Calculated properties

When monoclinic Ba2AuZnN [#11] is calculated with r2SCAN+rVV10, the bulk modulus is 27 GPa.

When MgNi5 [Cmmm] is calculated with r²SCAN, the bulk modulus is 164 GPa.

When monoclinic Sr2Ir2Al3 [#12] is calculated with r²SCAN, the bulk modulus is 78 GPa.

We ran r²SCAN on monoclinic La2Rh2Ge [#15] and found that its bulk modulus is 94 GPa.

When monoclinic Mg2CoSi2 [#12] is calculated with r²SCAN, the bulk modulus is 100 GPa.

When orthorhombic Ba2OF2 [#72] is calculated with r²SCAN, the bulk modulus is 37 GPa.

When tetragonal CsKNa2Li12Si4O16 [#87] is calculated with r²SCAN, the bulk modulus is 73 GPa.

When triclinic Er2MnC4 [#2] is calculated with r²SCAN, the bulk modulus is 135 GPa.